First-principles data

A neutral Pb atom on Si's site in 2×2 adatom structure of clean Si(111) (1.54 nm² cell) was studied in HSE06-D3(BJ)//r2SCAN+rVV10 (remark: r2SCAN+rVV10 missed its lab check), where its E_seg (layer 6 → adatom site), negative if favorable equals -1.79 eV, its E_seg, 6th atomic layer → surface-layer site below an adatom, negative if favorable equals -0.90 eV, its ΔE_seg from atomic layer 6 to a threefold site of atomic layer 1 (top layer = 1), negative if favourable equals -1.20 eV, its segregation energy from the sixth atomic layer to the second atomic layer, negative if favourable equals -0.47 eV and its energy change on moving the atom from the sixth layer to the third layer equals -0.24 eV.